TaN (P-62m), S trapped at a vacancy of Ta, the lowest of the inequivalent Ta sites, S next to 1 Ta and 3 N, including the vacancy's formation, S taken from S2 gas, removed Ta referred to the pure element by r²SCAN+rVV10 on rescaled r²SCAN geometries (remark: not checked against measurements) => solution energy (without zero-point energy) 4.76 eV, solution energy (with zero-point energy from r2SCAN) 4.78 eV
an extra Re atom in amorphous Ta39Al14N47, relaxed from the largest voids, mean over sites by PBEsol on r²SCAN geometries (remark: the same calculation in r2SCAN missed its lab check; a learned potential made the glass; some hops end in hardly any well; single hops understate the barrier to diffusion) => barrier of the easiest single hop 1.42 eV, solution energy at the easiest hop's saddle (against bulk Re) 3.50 eV
SiH2I2* → SiHI2* + H* on Cl-precovered, Si-terminated CoSi2(111) (9.0 Cl/nm²), simulation cell of 1.12 nm² in the surface plane by harmonic transition-state theory on RPBE//rev-vdW-DF2 (remark: the surface itself rearranges; the layer rearranges into a higher form than its reference, and a lower one may exist; may include a further rebuilding of the surface) => log10 of the backward rate constant in s⁻¹ (300 °C, per site at unit coverages) 11.9, log10 of the reaction probability per collision from the gas (300 °C, if the layer doesn't block it) -33.4
an extra Co atom in amorphous TeO2, charge +2, Fermi level at mid-gap, mean over cells' lowest sites by HSE06 on r²SCAN geometries (remark: not checked against measurements; a learned potential made the glass) => solution energy (against a free Co atom) -4.82 eV
bromine-terminated silicon (111) with one Si-Br bond per top-layer atom, etch step (*Si)3SiBr + H2O(g) + H2O(g) → (*Si)3Si(OH) + HBr(g) + H2O(g) (H2O replacing Br, with a second H2O as the proton's relay), periodic slab with a lateral area of 1.15 nm² by transition-state theory on HSE06-D3(BJ)//r²SCAN+rVV10 with a CCSD(T) cluster correction (remark: r2SCAN+rVV10 missed its lab check on barriers) => log10 of the rate constant of crossing the barrier in s⁻¹ (from the adsorbed state, 25 °C) -21.9, log10 of the rate constant of crossing the barrier in s⁻¹ (from the adsorbed state, 250 °C) -9.4, log10 of the rate constant of crossing the barrier in s⁻¹ (from the adsorbed state, 600 °C) -2.9
Ru (ruthenium) (#194), Mn_Ru + C_i defect complex, 96-site supercell, pair separation 3.34 Å, 3 common host neighbors, C coordinated by 6 Ru by r2SCAN => shortest C-Ru distance 1.99 Å
zinc-blende SiGe (F-43m), interstitial O next to interstitial O, an ordered alloy, charge 0, Cs symmetry, local vibrational mode: the 3rd highest of 7, shared by the defect's O and O by HSE06 at r²SCAN's lattice => harmonic wavenumber (64-site cell, one k-point) 606 cm-1
a free-standing (0001) film of 10 cation layers cut from wurtzite (P63mc) ZnO, 2×2 cell, with 1 × (O²⁻ added on the positive face and O²⁻ taken off on the negative face) per 36 Å² cell by r²SCAN+rVV10 (remark: not checked against measurements; the relaxation didn't fully converge) => surface stress along the cell's 6.46 Å edge (positive if tensile) 0.47 N/m, surface stress perpendicular to the cell's 6.46 Å edge (positive if tensile) 0.47 N/m, magnitude of the shear surface stress along the cell's 6.46 Å edge 0.01 N/m
AlEt3 adsorbed on fluorinated rutile TiO2(110), with 5.2 terminal F and 5.2 bridging F per nm², molecularly adsorbed at 0.87 per nm² by HSE06-D3//r²SCAN+rVV10 (remark: not checked against measurements; the program warned about an electronic state; the gap nearly closes, so it's sensitive to the cell and method; depends on the slab's thickness; counts from the monomer, though the vapour can be largely dimers; the surface is metastable, as it has a lower form; at best metastable, as a reacted form is lower in r2SCAN+rVV10) => adsorption energy (negative if bound) -0.60 eV
initially clean Al(111) surface with O at a coverage of 1.2 × 10¹⁴ cm⁻², recoil ejection of AlO from the surface, AlO kicked as a unit along the outward surface normal, shared ligands included, bound by 9 Al-Al and 2 O-Al bonds, Al 0.76 Å below the topmost atom, 0.83 nm² supercell, T = 0 K, one 11.1 eV recoil trajectory by r²SCAN molecular dynamics => largest displacement in the slab (as the AlO comes clear) 1.02 Å
(111) crystal plane of beta-phase PbF2, as a surface, reaction PbCl* + F* + SiCl4(g) → PbCl2* + SiFCl3(g) at a top Pb atom (originally bonded to 7 F), lateral cell area of 1.35 nm² by r²SCAN+rVV10 (remark: not checked against measurements; may include a rearrangement of the surface) => reaction energy of the ligand's uptake -0.83 eV
θ-alumina, F-on-O substitution neighboring a Mg-on-Al substitution, most stable configuration of each charge state by HSEsol (remark: the supercell may bias an open shell's anisotropy; not checked against measurements) => slope of the formation energy with tensile biaxial strain in the (001) plane (charge +1, Fermi level at the valence band top) -135 meV/%, slope of the formation energy with tensile strain under uniaxial stress along [100] (charge +1, Fermi level at the valence band top) -24 meV/%
B on C's site with added H near the interface of SiO2 on the polar faces of 4H-SiC, 1.3 Å into the 4H-SiC from interface 1, the Si face, (0001), of 4H-SiC against SiO2 by HSE06 (remark: one site in one model; its depth differs with its charge; not checked against measurements) => passivation reaction energy (negative if exothermic) exchanging atoms with H2 molecules (Fermi level at mid-gap of 4H-SiC) -0.11 eV
amorphous In-Ga-Zn oxide (In:Ga:Zn = 2:3:1), O atom (bonded to 2 In and 1 Ga; to 2 In and 2 Ga without the defect; 2.41 Å from the defect) at an O vacancy (charge 0; the missing O was bonded to 1 In and 2 Ga; nearest metals Ga at 1.6 Å, In at 1.7 Å, Ga at 2.2 Å, Zn at 2.9 Å and In at 3.1 Å) by r2SCAN (remark: such values missed their lab check; a learned potential made the glass; the sign means little, as η is near 1) => quadrupole coupling C_Q of ¹⁷O -4.77 MHz, field-gradient asymmetry η 0.95
second transition state in the aqueous cleavage of the Si-O bond of Si(OSiH3)3-OSiH3 (a cluster model of SiO2) by HF2⁻ with NH4⁺, 3 further explicit waters, etchant at 1 mol/L, its parts already together, associative path; at this point: Si-O breaks and 2 H transfers by ωB97M-V/SMD//B3LYP-D4 => Si-O Wiberg bond order (bond to the leaving group) 0.39, intrinsic atomic orbital charge on the central Si 1.90 e, intrinsic atomic orbital charge on the leaving O -0.91 e
In-P hydrolysis step in acidic wet etching of InP (modeled by the In(OH)2(H2O)-PH2 cluster) with aqueous H3O⁺, with 1 more explicit water and 1 M etchant, by hydrolysis by ωB97M-V/SMD//B3LYP-D4 (remark: this method missed its lab check; the metal has fewer neighbors than in many solids, so may react far more easily than its film; the metal may hold too few waters; with so few waters the barrier may be far off; ωB97M-V's barriers on metals are below measured ones) => Gibbs energy barrier at 25 °C (largest rise from the reactants or any minimum reached first) 111.6 kJ/mol, log10 of the Eyring rate per bond in s⁻¹ (25 °C, 1 mol/L of etchant) -6.8
single Cl atom with free-standing divacancy-containing graphene, where it comes down on the surface by RPBE-D3(0) on r²SCAN+rVV10 geometries (remark: the spin state depends on the k-mesh) => net spin moment 0.00 μB
cubic yttrium oxide (#206), Ca-on-Y substitution neighboring a Hf-on-Y substitution, charge +1, spin 1/2, on the Y site with 6 O at a mean 2.28 Å and the Y site with 6 O at a mean 2.28 Å, about C1 symmetry, nucleus: O with 3 Y at 2.30 to 2.53 Å and 1 Ca at 2.51 Å, with the most spin by HSE06 => principal ¹⁷O hyperfine value (smallest in size) 79.4 MHz, principal ¹⁷O hyperfine value (middle in size) 80.7 MHz, principal ¹⁷O hyperfine value (largest in size) -268 MHz, core-polarization part of the isotropic ¹⁷O hyperfine coupling 98.9 MHz
Fe(C2H4NO2)2(H2O)2+ + C2H4NO2- = Fe(C2H4NO2)3 + 2 H2O (in aqueous solution), ligand, in any protonation state: glycinate by r²SCAN-D4/SMD//B3LYP-D4 with no outer waters (remark: the same calculation in ωB97M-V/SMD missed its lab check; the method's mean absolute error on like measurements is 10.1 log units) => log10 of the binding constant at 25 °C 16.0
the reaction Ir(CH2CHCH)* → Ir* + CH2CHCH* on Si-terminated IrSi(011) (axes b < a < c) precovered with 15.3 Si per nm², 1.57 nm² cell by harmonic transition-state theory on r²SCAN+rVV10//rev-vdW-DF2 (remark: the same calculation in rev-vdW-DF2 missed its lab check on clean surfaces' barriers; the surface itself rearranges; an adsorbed state may be short-lived; the layer is metastable; the barrier may be too low, as DFT didn't follow the whole path; may be too fast, as any rise to the separated fragments isn't counted) => log10 of the backward rate constant in s⁻¹ (300 °C, per site at unit coverages) 2.7
the gas-phase protolysis Cu(acac)2 + H2O2 → Cu(acac)(OOH) + Hacac, Hacac: acetylacetone (enol), acac: acetylacetonate by PW6B95-D3(BJ)//ωB97X-D3(BJ) (remark: the same calculation in ωB97M-V missed its lab check on transition metals' reaction enthalpies) => reaction enthalpy at 298 K 75.1 kJ/mol
SiH2Cl2* dissociating to SiH2Cl* + Cl* on Co/Si-terminated CoSi(100) at 3.2 Me-amd/nm², 1.56 nm² cell, Me-amd: N,N'-dimethylacetamidinate by r²SCAN+rVV10//rev-vdW-DF2 (remark: the same calculation in rev-vdW-DF2 missed its lab check on clean surfaces' barriers; the layer rearranges into a lower form than its reference; the layer has a lower arrangement that the search missed; the slab's lower magnetic state isn't used) => reverse activation barrier from the separately adsorbed products 1.27 eV
amorphous In-Ga-Zn oxide (In:Ga:Zn = 1:1:4), O atom (bonded to 2 In and 2 Zn; 3.45 Å from the defect) at an O vacancy holding one H (charge +1; as H on metal; the missing O was bonded to 1 In and 3 Zn; nearest metals Zn at 1.8 Å, Zn at 1.8 Å, Zn at 2.0 Å, In at 2.4 Å and Ga at 3.6 Å) by LAK on r²SCAN geometries (remark: such values missed their lab check; a learned potential made the glass; the sign means little, as η is near 1) => quadrupole coupling C_Q of ¹⁷O -2.54 MHz
anatase TiO2 supercell of 16 formula units with 1 W substituting for Ti and 2 N for O, lowest-energy config. found, stress = 0, SG Pm, ideal anatase axes a ≤ b by PBEsol on r²SCAN+rVV10 geometries (remark: not checked against measurements) => mean Born effective charge of O along a -3.44 e, mean Born effective charge of O along b -3.12 e, mean Born effective charge of O along c -2.89 e, mean Born effective charge of N along a -1.06 e, mean Born effective charge of N along b -5.63 e, mean Born effective charge of N along c -2.69 e